First-principles data

According to r2SCAN, NiRh8 (space group I4/mmm) has a magnetic moment of 0.0 μB per atom.

According to r2SCAN+rVV10, FrAmTe4 (space group P4/nbm) has a magnetic moment of 0.0 μB per atom.

At the r2SCAN level, MgAlCrS4 (space group Imma) shows a magnetic moment of 0.0 μB per atom.

At the r2SCAN level, Ti2V2Rh (space group I4/mmm) shows a magnetic moment of 0.0 μB per atom.